Calculated properties

crystal & space group & system & method & remark & surface energy [J/m²] \\
\hline
Hf₄ScN₄(001) surface & #87 & 4.5 Å thin film & BLYP & doubtful: it includes the strain energy of another functional's geometry & 1.2 \\
ZrPo(10-10) surface & #194 & 6.5 Å thin film & BEEF-vdW & doubtful: it includes the strain energy of another functional's geometry & 0.2 \\
Ru₂SrGeAs(100) surface & #107 & 4.2 Å thin film & r2SCAN & - & 1.6 \\
Zn₂PdHf(110) surface & #216 & 6.7 Å thin film & MS-PBEl & doubtful: it includes the strain energy of another functional's geometry & 1.5 \\
MnSnSb2O8 & Cmmm & (010) surface, 3.4 Å film & PBEsol & not the ground state & 0.7 \\
AuInSb₂(11-20) surface & #156 & 4.3 Å thin film & PBEsol+D3(BJ) & doubtful: it includes the strain energy of another functional's geometry & 0.7 \\
Ir₅V(100) surface & #65 & 5.7 Å thin film & vdW-DF-C09 & doubtful: it includes the strain energy of another functional's geometry & 4.0 \\
Cu₂Nb(10-10) surface & #191 & 11.0 Å thin film & HISS & doubtful: it includes the strain energy of another functional's geometry & 2.4 \\
Ru2CoAl3 & P-3m1 & (11-20) surface, 10.4 Å film & SOGGA & doubtful: it includes the strain energy of another functional's geometry & 2.7 \\
RuVNb₄(110) surface & #123 & 11.2 Å thin film & PBEsol & - & 2.6 \\
CrMoC(11-20) surface & #156 & 5.9 Å thin film & PET-OMat-S (machine-learned potential) & - & 3.0 \\
AgRb₂Cl₇(010) surface & #12 & 10.3 Å thin film & r2SCAN & - & 0.1 \\